DFT results

When Pt6CuSb in I4/mmm, #139 is calculated with hybrid DFT (HSE06), the electronic density of states near the Fermi level (within about 0.4 eV) is 0.508 states/eV per atom. When Ba2Ru2O7 in Fd-3m, #227 is calculated with DFT (PBEsol), the electronic density of states near the Fermi level (within about 0.4 eV) is 0.832 states/eV per atom. When CaMgTi4O8 in Amm2 is calculated with GFN1-xTB (tight binding), the electronic density of states near the Fermi level (within about 0.4 eV) is 0.967 states/eV per atom. When In2BN2Sb in P3m1, #156 is calculated with hybrid DFT (HSE06), the electronic density of states near the Fermi level (within about 0.4 eV) is 0.095 states/eV per atom.